DFT results

| formula | system | method | remark | log₁₀ of the reaction probability per gas-surface collision at 300 °C, without blocking by the layer |
|---|---|---|---|---|
| HI* dissociation into H* and I* on PF₃-covered Mo(110) (PF₃ coverage 3.6 nm⁻²) | A = 1.12 nm² | harmonic transition-state theory on RPBE//rev-vdW-DF2 | any barrier to entering the layer is left out; the saddle is mainly another motion than the bond's breaking | -0.1 |
| reaction IrCp(CO)2* → IrCp(CO)* + CO* on Ir(111) precovered with 5.0 O per nm² | A = 1.61 nm² | harmonic transition-state theory on rev-vdW-DF2 | this method missed its lab check on clean surfaces' barriers; may be too fast, as any rise to the separated fragments isn't counted | 0.0 |
| SiH₂I₂* → SiHI₂* + H* step on Si-terminated NbSi₂(101̄2) at a CH₃O precoverage of 7.8 nm⁻² | A = 1.53 nm² | harmonic transition-state theory on RPBE//rev-vdW-DF2 | the barrier may be too high, as the path starts above the reactants' lowest state; the surface itself rearranges; the layer rearranges into a higher form than its reference, and a lower one may exist; the barrier may be too low, as DFT didn't follow the whole path | -23.7 |
| reaction Rh(C2H4)2(acac)* → Rh(C2H4)2* + acac* on Rh(211) precovered with 7.9 O per nm² | 1.78 nm² cell, acac: acetylacetonate | harmonic transition-state theory on optB88-vdW//rev-vdW-DF2 | the same calculation in rev-vdW-DF2 missed its lab check on clean surfaces' barriers; the barrier may be too high, as the path starts above the reactants' lowest state; the saddle has no imaginary mode on a rigid slab; the layer rearranges into a higher form than its reference, and a lower one may exist; any barrier to entering the layer is left out; DFT didn't follow the whole path; may be too fast, as any rise to the separated fragments isn't counted | -2.9 |
| dissociation of adsorbed (CH₃)₂NNH₂ to adsorbed N(CH₃)₂ and NH₂ on the Ru(0001) surface with PF₃ preadsorbed at a coverage of 2.9 nm⁻² | A = 1.02 nm² | harmonic transition-state theory on optB88-vdW//rev-vdW-DF2 | the same calculation in rev-vdW-DF2 missed its lab check on clean surfaces' barriers; any barrier to entering the layer is left out; may be too fast, as any rise to the separated fragments isn't counted | 0.0 |